Calculated properties

With DFT-r2SCAN, we obtain for Li₂CuTiO₄ (#119) a largest atomic moment of 0.55 μB, a magnetisation of 0.00 T and a lead of parallel spins over the best other order of -89 meV per magnetic atom.

Calculations on Fe₃Cl₈ (#1) with DFT-r2SCAN yield a formation energy of -1.1 eV/atom.

With DFT-PBE, we obtain for ordered Cs₀.₇₅Li₀.₂₅Pb (#63) a volume of 49 Å³/atom.

With DFT-r2SCAN, we obtain for KTaN₂ (#129) a shear modulus of 41 GPa and a Young's modulus of 104 GPa.

With r2SCAN+rVV10, we obtain for ordered Cs₀.₅Rb₀.₅CuCl₃ (#13) a magnetic moment of 0.0 μB/atom.

Calculations on NaTlHg₂F₆ (#146) with r2SCAN+rVV10 yield a formation energy of -2.0 eV/atom.

With r2SCAN+rVV10, we obtain for LiTl₂YCl₆ (#225) a density of 4.54 g/cm³, an energy above competing phases of 29 meV/atom and a cohesive energy of 3.86 eV/atom. As measured, LiTl2YCl6 (phase not stated) has a density of 4.58 g/cm³ (single crystal, 1% Ce-doped).

With DFT-r2SCAN, we obtain for KPt₂Se₃ (#166) a density of 7.16 g/cm³, an energy above competing phases of -58 meV/atom and a cohesive energy of 4.05 eV/atom.

With DFT-PBE, we obtain for CaNiAl₃Si (#63) a density of 3.35 g/cm³, an energy above competing phases of 57 meV/atom, a cohesive energy of 3.98 eV/atom and a states at Fermi level of 0.25 per eV per atom.

Calculations on LiY2CuSn2 (P3m1) with DFT-r2SCAN yield a calculated band gap of 0.0 eV.

Calculations on antiperovskite Pr₃InN with DFT-PBE (remark: 4f moments left out) yield a magnetic moment of 0.0 μB/atom.

Calculations on Li2Mn3F12 (Cmm2) with r2SCAN+U (remark: the magnetic order is undecided) yield a magnetic moment of 0.6 μB/atom.

Calculations on Nb3Os5Si4 (Pm) with DFT-PBE yield a magnetic moment of 0.0 μB/atom.

With DFT-r2SCAN, we obtain for KBe₂H₅ (#5) (treated as non-magnetic) a formation energy of -0.2 eV/atom.

Calculations on NaCaSi4 (I-4m2) with DFT-r2SCAN yield a density of 2.44 g/cm³, a cohesive energy of 3.76 eV/atom and a states at Fermi level of 0.34 per eV per atom.

Calculations on Ga4SeS5 (P1) with DD-RSH-CAM with spin-orbit coupling yield a calculated band gap of 3.0 eV.

Calculations on Pb₃MnS₄ (#129) with DFT-r2SCAN yield a density of 6.26 g/cm³, an energy above competing phases of 47 meV/atom and a cohesive energy of 3.67 eV/atom.

With r2SCAN+rVV10, we obtain for ordered Cs₀.₆₂₅Na₀.₃₇₅Br (#47) (gap: G0W0, wavelength: 589, thickness: 500) a calculated Kane energy of the transition across the least direct gap of 0.49 eV.

Calculations on NbSeS (P-6m2) with optB86b-vdW yield a density of 5.61 g/cm³ and a states at Fermi level of 0.938 per eV per atom.

With DFT-PBEsol, we obtain for Li2AuCl3 (R-3m) (compare: mixture) a volume in PBEsol of 19.14 Å³ per atom and a formation energy in PBEsol of -1.301 eV per atom.

With r2SCAN+U, we obtain for GaAl2CrO6 (Cm) a density of 4.52 g/cm³ and an energy above competing phases of 20 meV/atom.

Calculations on Ca₅Ni₂B₄N₆ (#5) with DFT-PBE yield a magnetic moment of 0.0 μB/atom.

With DFT-r2SCAN, we obtain for LaNiH₈ (#194) a density of 4.73 g/cm³, a cohesive energy of 2.78 eV/atom and a states at Fermi level of 0.063 per eV per atom.

Calculations on CoGeO₃(OH) (#6) (treated as non-magnetic) with DFT-r2SCAN yield a density of 5.82 g/cm³ and a cohesive energy of 4.62 eV/atom.

Calculations on CaCdP₈ (#1) with DFT-r2SCAN yield a volume of 22 Å³/atom.

With DFT-HSE06, we obtain for Na₂CuTaSe₄ (#28) a calculated least direct gap of 3.07 eV, a density of 3.47 g/cm³ and an energy above competing phases of 12 meV/atom.

Calculations on CsMgBr₃ (caesium magnesium bromide) (#221) with r2SCAN+rVV10 yield a volume of 31 Å³/atom.

Calculations on La₂Cu₁₇ (#166) with DFT-r2SCAN yield a formation energy of -0.1 eV/atom.

Calculations on TaGeSi (#153) with DFT-r2SCAN yield a bulk modulus of 179 GPa.

Calculations on ordered Mg₀.₈Cd₀.₂S (#139) with DFT-r2SCAN yield an electronic permittivity by r2SCAN of 5.45.

Calculations on MnCoAs (P-62m) with r2SCAN+rVV10 yield a volume of 13 Å³/atom.

With PBEsol+DMFT at 600 K with a fixed double counting, we obtain for YFe₄Co₄Ni₄ (#139) (double counting: fixed, kelvin: 600) a magnetic ions' share of the states at the poorer edge of the gap by DMFT, taken as 0 if there is no gap or a wide band sets it of 0.0 %.